Simulation summary

- clean amorphous InGaZnO4 surface, C atom (in C2H5; bonded to 2 H and C, and to Ga of the surface) of reacted GaEt3 (split into C4H10Ga (on O) and C2H5 (on Ga)), coverage 0.86 × 10¹⁴ cm⁻²: r2SCAN ΔSCF on r2SCAN+rVV10 geometries (remark: not checked against measurements; one small patch, and a learned potential made the glass; other products may be lower) core-level C 1s binding-energy shift (relative to C bonded to 2 H, C and Ga in gaseous GaEt3) -0.06 eV, initial-state part of the C 1s shift (relative to C bonded to 2 H, C and Ga in gaseous GaEt3) 1.21 eV, final-state (screening) part of the C 1s shift (relative to C bonded to 2 H, C and Ga in gaseous GaEt3) -1.27 eV
- SiH2(NHtBu)2 adsorbed on hydroxylated monoclinic HfO2(-111), with 2.3 terminal OH, 2.3 bridging OH and 2.3 H2O per nm², intact molecule, surface coverage 0.76 nm^-2: r2SCAN+rVV10 (remark: not checked against measurements) electronic adsorption energy ΔE_ads, exothermic negative -1.24 eV
- the gas-phase dissociative electron attachment e⁻ + AlMe2(NHMe) → AlMe(NHMe) + CH3⁻: PBE0-D3(BJ)//ωB97X-D3(BJ) (remark: not checked against measurements) thermodynamic energy threshold E_thr at 0 K 3.49 eV
- the gas-phase dissociative ionization e⁻ + GeHMeCl2 → GeMeCl2⁺ + H + 2 e⁻: B2GP-PLYP-D3(BJ)//ωB97X-D3(BJ) (remark: not checked against measurements) thermodynamic energy threshold E_thr at 0 K 10.98 eV
- sublimation 1/2 Al2(tBu)2(NEtMe)2Cl2(s) → AlC7ClH17N(g), molecular crystal, sp. gr. P-421c, Z(primitive) = 4: r2SCAN-D4//rev-vdW-DF2 (remark: the same calculation in rev-vdW-DF2 missed its lab check on differences between like compounds) electronic sublimation energy (no vibrational corrections) 182.5 kJ mol⁻¹, heat of sublimation at 298 K (approximated as static energy − 2RT) 177.5 kJ mol⁻¹
- anatase O2Ti (I41/amd, no. 141), copper at the titanium position (CuTi), charge +2, spin 5/2, about Cs symmetry, nucleus: Ti with 6 O at 1.83 to 2.32 Å, 3.33 Å from the atom with the most spin: r2SCAN on HSE06 geometries (remark: a lower, rearranged state exists) local spin population from Voronoi analysis -0.040 electrons
- gaseous Rh(NH2)(OAc)2, name: bis(acetato)(amido)rhodium: ωB97M-V without VV10//ωB97X-D3(BJ) molecular dipole moment 0.38 D
- NH2/NH-terminated a-Si3N4 (4.3 NH2 nm⁻², 4.3 NH nm⁻²), N atom (bonded to 2 C and Hf; one of 3 alike) of intact adsorbed Hf(NMe2)4, coverage 0.86 × 10¹⁴ cm⁻²: r2SCAN+rVV10 (remark: one small patch, and a learned potential made the glass; the surface is metastable, as it has a lower form; a bond of the surface opens) r(N-C) 1.45 Å, r(N-Hf) 2.04 Å, height above the topmost non-hydrogen atom of the adsorbate-free surface 1.9 Å
- adsorbed NH2 on β-Ga2O3(010) after fluorination to 2.9 terminal plus 8.7 bridging F per nm², intact molecule, surface coverage 0.73 nm^-2: HSE06-D3//r2SCAN+rVV10 (remark: not checked against measurements; the surface is metastable, as it has a lower form) electronic adsorption energy ΔE_ads, exothermic negative -1.73 eV
- AsIn (P63mc, no. 186), slip along [0001] on the (10-10) plane, interplanar spacing 2.49 Å at the slip plane: LDA on r2SCAN geometries (remark: not checked against measurements; the true top may lie between two points) γus (normal relaxation only) 1108 mJ/m²
- excess hydrogen atom in a-TaN, mean across supercells: r2SCAN meta-GGA (remark: not checked against measurements; a learned potential made the glass) zero-point correction to the solution energy at the most stable site (from H2 gas) 0.09 eV, zero-point correction to the activation energy of permeation (from H2 gas) 0.06 eV, zero-point correction to the activation energy of diffusion -0.03 eV
- a-In–Ga–Zn–O with cation ratio In:Ga:Zn = 3:1:1, In atom (neighbours O at 2.14, 2.16, 2.19, 2.22, 2.26 and 2.27 Å; nearest metal In at 3.04 Å; 3.77 Å from the defect) at an O vacancy holding one H (charge 0; as H on metal; the missing O was bonded to 3 In; nearest metals In at 2.0 Å, In at 2.1 Å, In at 2.1 Å, Ga at 3.5 Å and In at 3.8 Å): r2SCAN meta-GGA (remark: not checked against measurements; a learned potential made the glass; it may ionize in a larger cell; this method's Ga and In couplings were 30 to 70% too small in two measured radicals; the isotropic part lacks core polarization; this form is never the stable one in HSE06) isotropic hyperfine parameter a for In-115 110 MHz, ¹¹⁵In hyperfine coupling tensor principal component (smallest in magnitude) 108 MHz, middle eigenvalue of the In-115 hyperfine matrix (ordered by magnitude) 108 MHz, largest-magnitude eigenvalue of the In-115 hyperfine matrix 113 MHz
- gas-phase reaction P(OSiMe3)3 → P(OSiMe3)2 + OSiMe3: r2SCAN-D4//PBE0-D3(BJ) (remark: not checked against measurements) bond dissociation enthalpy (BDE) at 298 K 428.1 kJ mol⁻¹
- the gas-phase ligand exchange SiH(CH3)3 + SiH2Cl2 → SiCl(CH3)3 + SiH3Cl: ωB97M-V//ωB97X-D3(BJ) (remark: not checked against measurements) enthalpy barrier at 298 K with respect to the free reactants on the singlet potential energy surface 142.2 kJ mol⁻¹
- the reaction MoN(CO)2* → Mo(CO)2* + N* on Mo/N-terminated β-Mo2N(001): r2SCAN+rVV10//rev-vdW-DF2 (remark: this method puts whole depositions too far uphill; the surface itself rearranges) reaction energy with each species adsorbed separately -0.34 eV
- AlH(N(CH3)3) adsorbed on Al-terminated θ-CuAl2(001): rev-vdW-DF2 d(Al_ads–Cu_surf), shortest 2.61 Å, shortest bond between an Al atom of the adsorbate and an Al atom of the surface 2.67 Å, d(H_ads–Al_surf), shortest 1.76 Å, length of the Al–N bond in the adsorbed state 2.12 Å, length of the C–N bond in the adsorbed state 1.48 Å, length of the Al–H bond in the adsorbed state 1.78 Å
- polar o-HfO2 with 3.12% of the cations replaced by Ti, unstressed, one Hf31TiO64 SQS, uniform polarization inversion, polar → tetragonal → reversed polar: DFT-LDA (remark: not checked against measurements) ferroelectric switching barrier 74.3 meV per formula unit, energy of the switched state referenced to the as-built state, dopants staying on the same sites 0.0 meV per formula unit, Psp (half the switching charge along c) 57.2 μC/cm2
- ordered Hf0.5Zr0.5O2 (P-1, no. 2), fluorine interstitial defect (F_i), ordered alloy, chemical potentials referenced to the elemental phases: r2SCAN with HSE06 band edges (remark: a lower state may be missing; not checked against measurements) ΔHf (EF = E_VBM + Eg/2) -1.47 eV, thermodynamically stable charge state at EF = E_VBM + Eg/2 -1 e
- Mo (Im-3m, no. 229), boron interstitial defect (B_i), in equilibrium with B2H6 and H2 at 1 bar each, compound phases excluded: RPBE on rescaled r2SCAN geometries (remark: the same calculation in r2SCAN missed its lab check on heats of solution; beyond the dilute limit, so only a formal value) log10 of the boron solubility (atoms per host atom) at 800 °C -1.5
- a-In–Ga–Zn–O with cation ratio In:Ga:Zn = 1:3:6, Ga atom (neighbours O at 1.78, 1.78 and 1.86 Å; nearest metal Zn at 3.03 Å; 1.82 Å from the defect) with the most spin in its sphere at an O vacancy (charge +1; the missing O was bonded to 1 Ga and 3 Zn; nearest metals Ga at 1.8 Å, Zn at 1.9 Å, Zn at 2.1 Å, Zn at 2.6 Å and Zn at 3.3 Å): HSE06 on r2SCAN geometries (remark: a learned potential made the glass; this form is never the stable one in HSE06) local s spin magnetization inside the PAW sphere 0.032 electrons, p-electron spin moment of the atom within its PAW sphere 0.057 electrons, d-projected spin population within the atomic PAW sphere 0.017 electrons
- gas-phase dissociation nBu → CH3CH2CH2CH + H, parent molecule: butyl radical: B2GP-PLYP-D3(BJ)//ωB97X-D3(BJ) (remark: not checked against measurements; a ground state's spin is unsure) BDE(0 K) 4.53 eV
- aqueous cleavage of the Si-O bond of SiF2-O in the ring SiF2O(SiH2O) (a cluster model of strained SiO2) by acid hydrolysis with H3O⁺, 3 added explicit waters, c(etchant) = 1 mol/L, along the associative path: ωB97M-V/C-PCM//B3LYP-D4 (remark: this method missed its lab check; no saddle was found, so a constrained structure stands in for it; probably too high, as the hydronium must stay beside the bond) ΔG‡(TS1) vs. separated reactants (Si–O formation, 25 °C) 38.8 kJ mol⁻¹
- elementary step CCHCHCHCCHCHC* → CCHCHCHC* + CHCHC* on Rh(111) at an N precoverage of 4.0 nm⁻², 1.01 nm² surface supercell: RPBE//rev-vdW-DF2 (remark: the layer rearranges into a higher form than its reference, and a lower one may exist) activation energy from the adsorbed reactant 1.14 eV, reverse barrier height, Eb,rev, from products at infinite separation on the surface 1.35 eV, TS energy shift, covered minus clean surface, gas-referenced 0.93 eV
- gaseous Cu(thd)⁺, cation of: (2,2,6,6-tetramethyl-3,5-heptanedionato)copper: ωB97M-V//ωB97X-D3(BJ) multiplicity of the electronic ground state 2
- zinc-blende AsGa, arsenic-on-gallium antisite (AsGa), total spin moment of 1 μB in the +1 charge state and 0 μB in the 0 charge state: HSE06 hybrid DFT (remark: this level is far from its measurements; such barriers missed their lab check, and real ones can be far lower) classical activation energy for electron capture at charge +1, from the CC diagram 0.31 eV, non-radiative electron-capture barrier by Marcus theory, starting from charge state +1 0.31 eV, classical barrier for hole capture at charge state 0 (configuration-coordinate diagram) 1.38 eV, Marcus hole-capture barrier, q = 0 1.09 eV
- wurtzite AlN, boron at the aluminum position (BAl), total spin moment of 1 μB in the +1 charge state and 0 μB in the 0 charge state: DD-r2SCAN (remark: such values missed their lab check) vertical emission energy for radiative electron capture at charge state +1 3.99 eV, vertical photoionization energy for hole emission from charge state +1 2.66 eV
- gaseous GaMe2(OiPr), name: isopropoxodimethylgallium: ωB97M-V//ωB97X-D3(BJ) proportion of the added electron's orbital lying outside the occupied shells of the free atoms at the optimized anion geometry 12 %, excess-electron orbital RMS radius (optimised anion) 2.3 Å
- reaction OH* → H* + O* on Si-terminated ZrSi2(021) (axes c < a < b): rev-vdW-DF2 (remark: not checked against measurements) reaction energy with each species adsorbed separately -0.61 eV
- C2(ads) on Ru(0001): RPBE//rev-vdW-DF2 (remark: the same calculation in rev-vdW-DF2 missed its lab check) E_form using CH4 gas and H2 gas as references 3.60 eV
- β-CSi, nickel at the silicon position (NiSi), lowest-energy structure taken separately for each charge: HSE06 hybrid DFT (remark: not checked against measurements) (0/1+) donor level above the valence band 0.51 eV, shift per unit pressure of the (+1/0) defect level measured from the valence band edge, ET − EV 7 meV/GPa, pressure coefficient of EC − ε(+1/0) -10 meV/GPa
- gaseous WCl2⁻, quartet, anion of: tungsten dichloride: ωB97M-V//ωB97X-D3(BJ) (remark: a ground state's spin is unsure) relative electronic energy of the sextet (quartet = 0) 0.12 eV
- wurtzite Al0.75Sc0.25N with Si on 12.5% of the cation sites and compensating vacancies on 4.17% of the cation sites, stress-free, one quasi-random Al28Sc12Si6N48 cell: DFT (PBEsol) ε⊥^S (static, E ⊥ c) 10.08, clamped static relative permittivity along the c axis 14.50